1. wurtzite GaN [P63mc], Ca on Ga's site next to a vacancy of N, net spin 0 μB at charge +2 and 1 μB at charge +1: DD-r2SCAN (remark: from an extrapolated curve; such barriers missed their lab check, and real ones can be far lower) classical barrier for electron capture at charge state +2 (configuration-coordinate diagram) 0.85 eV
2. 4H-silicon carbide, interstitial Si, net spin 1 μB at charge +3 and 0 μB at charge +2: DD-r2SCAN (remark: one charge is never the lowest (negative U); such barriers missed their lab check, and real ones can be far lower) classical hole capture barrier at charge +2 from the configuration coordinate diagram 0.27 eV, Marcus barrier for valence-band hole capture by the +2 charge state 0.30 eV
3. monoclinic hafnia, La–H complex (La$_{\mathrm{Hf}}$–H$_{\mathrm{i}}$), net spin 1 μB at charge -1 and 0 μB at charge -2, in a metastable form at charge -1: HSE06 hybrid DFT (remark: one charge is never the lowest (negative U); the host also self-traps holes; such barriers missed their lab check, and real ones can be far lower) classical hole capture barrier at charge -2 from the configuration coordinate diagram 0.33 eV, Marcus barrier for valence-band hole capture by the -2 charge state 0.07 eV
4. wurtzite zinc oxide, Zn vacancy, net spin 3 μB at charge +1 and 2 μB at charge 0: HSE06 hybrid DFT (remark: such barriers missed their lab check, and real ones can be far lower) classical hole capture barrier at charge 0 from the configuration coordinate diagram 0.03 eV, Marcus barrier for valence-band hole capture by the 0 charge state 0.03 eV